formula	symmetry	case	method	remark	result
alpha-quartz germania	P3121	N_{O}-N_{O}, q = -1, S = 1/2, approximately C1 symmetry	HSE	this charge is never the stable one	combined contribution of all germanium atoms to the net spin magnetisation 0.01 electrons; combined contribution of all nitrogen atoms to the net spin magnetisation 0.95 electrons; combined contribution of all oxygen atoms to the net spin magnetisation 0.04 electrons
germanium	-	Mn_{Ge} defect, in the -1 charge state with spin 2, roughly Cs point symmetry, at the measured lattice	HSE	-	combined contribution of all germanium atoms to the net spin magnetisation -0.48 electrons; combined contribution of all manganese atoms to the net spin magnetisation 4.48 electrons